compound & space group & case & method & remark & result \\
\hline
Rb2SnCl6 & Fm-3m & on the lattice of K2SnCl6 & BLYP & doubtful & m$_{h}$* (harmonic average over directions) 1.776 m_0 \\
barium bismuth tantalum oxide (Ba$_{2}$BiTaO$_{6}$) & No. 25 & uniaxial strain ε = -3% along [010] & rSCAN & doubtful & m$_{h}$* (harmonic average over directions) 1.078 m_0 \\
magnesium zinc sulfide (Mg$_{2}$Zn$_{5}$S$_{7}$) & No. 160 & - & DFT-r2SCAN & - & m$_{h}$* (harmonic average over directions) 0.601 m_0; G$_{Hill}$ 29.54 GPa; Young's modulus E in the Hill approximation 77.97 GPa; C$_{11}$ 115.0 GPa; C$_{12}$ 54.96 GPa \\
Ac$_{2}$SeH$_{4}$ & No. 166 & - & TM & - & m$_{h}$* (harmonic average over directions) 0.424 m_0 \\
carbon dioxide phase III & - & under 4 GPa & PBEsol+D3(BJ) & - & m$_{h}$* (harmonic average over directions) 2.296 m_0 \\
Al1 Li1 Se2 & I$\bar{4}$2d, tetragonal & -1.6% uniaxial strain parallel to [100] & DFT (LDA) & - & m$_{h}$* (harmonic average over directions) 0.531 m_0; E(ε) − E(0) 0.600 meV/atom; uniaxial stress (tension positive) -0.518 GPa \\
lanthanum orthotantalate (LaTaO$_{4}$) & No. 88 & under 5 GPa & DFT-PBEsol & - & m$_{h}$* (harmonic average over directions) 2.118 m_0 \\
BaSr2CaTe4 & P2/m & - & WC & - & m$_{h}$* (harmonic average over directions) 0.355 m_0 \\
RbH$_{2}$I & No. 59 & - & SCAN+rVV10 & doubtful: it relaxed to a cell whose proportions differ from the given one's by over 8% & m$_{h}$* (harmonic average over directions) 1.820 m_0 \\
yttrium indium gallium nitride (YInGaN$_{3}$) & No. 44 & - & DFT-r2SCAN & doubtful & m$_{h}$* (harmonic average over directions) 0.487 m_0 \\
lead cadmium telluride (Pb$_{3}$Cd$_{2}$Te$_{5}$) & No. 166 & - & DFT-r2SCAN & doubtful: the gap is so narrow that the bands may be inverted & m$_{h}$* (harmonic average over directions) 0.586 m_0 \\
magnesium tantalum nitride (Mg$_{2}$TaN$_{3}$) & No. 64 & - & DFT-r2SCAN & doubtful & m$_{h}$* (harmonic average over directions) 1.278 m_0 \\
krypton (Kr) & No. 225 & under 6 GPa & r2SCAN+D3(BJ) & doubtful & m$_{h}$* (harmonic average over directions) 1.034 m_0 \\
LiAgPb2Cl6 & R3 & - & DFT (LDA) & doubtful & m$_{h}$* (harmonic average over directions) 4.689 m_0 \\
zinc indium aluminum selenide (Zn$_{3}$InAlSe$_{6}$) & No. 146 & - & DFT-r2SCAN & - & m$_{h}$* (harmonic average over directions) 0.520 m_0; median optical excitation energy 5.768 eV \\
C$_{2}$H$_{6}$Hg & No. 14 & under 0.5 GPa & r2SCAN+rVV10 & doubtful & m$_{h}$* (harmonic average over directions) 1.796 m_0 \\
Pb$_{3}$CdS$_{2}$Se$_{2}$ & No. 160 & - & TASK & - & m$_{h}$* (harmonic average over directions) 0.329 m_0 \\
Cs$_{4}$Au$_{2}$AsP & No. 38 & uniaxial strain ε = -2.4% along [100] & TASK & - & m$_{h}$* (harmonic average over directions) 1.206 m_0 \\
C$_{12}$H$_{10}$Br$_{2}$CdN$_{2}$O$_{4}$ & No. 2 & in the C$_{12}$H$_{10}$Cl$_{2}$CdN$_{2}$O$_{4}$ lattice & DFT (LDA) & - & m$_{h}$* (harmonic average over directions) 1.125 m_0 \\
C$_{6}$H$_{6}$In$_{2}$F$_{2}$O$_{4}$ & No. 2 & - & r2SCAN+D3(BJ) & doubtful & m$_{h}$* (harmonic average over directions) 3.428 m_0 \\
Mg2AlSbN4 & Pmn21 & -1.5% uniaxial strain along [001] & DFT-PBEsol & - & m$_{h}$* (harmonic average over directions) 1.434 m_0; E(ε) − E(0) 1.734 meV/atom; uniaxial stress (tension positive) -2.795 GPa \\
Be2AlGaSi2P6 & P1 & - & DFT-PBEsol & - & m$_{h}$* (harmonic average over directions) 0.401 m_0 \\
C4H8N3O4P & P1 & - & TASK & doubtful & m$_{h}$* (harmonic average over directions) 5.656 m_0 \\
HfZr2S5Te & P1 & +2% biaxial strain in the (001) plane, other dimensions held & r2SCAN+D3(BJ) & - & m$_{h}$* (harmonic average over directions) 0.822 m_0; E(ε) − E(0) 8.815 meV/atom; average in-plane normal stress (+ tensile, − compressive) 2.833 GPa \\